We ran r2SCAN+rVV10 on orthorhombic MgNa₂Br₄ (No. 65) and found that its energy above the hull (EAH) is 12 meV per atom, its E_coh per atom is 3.18 eV/atom and its crystal density is 3.35 g/cc.